MACE-MPA-0 (machine-learned potential) gives Cu2ScIn5P4S4 (I-42m) a volume of 24.2 Å³ per atom. rVV10 predicts that C2H6Zn (P21/c) (at 8 GPa) has a volume of 7.1 Å³ per atom. DFT-PBEsol gives hexagonal V2CO (#194) a volume of 9.0 Å³ per atom. DFT-PBEsol predicts that tetragonal BaSr2CaMg4Co4Ge8 (#139) has a volume of 20.0 Å³ per atom.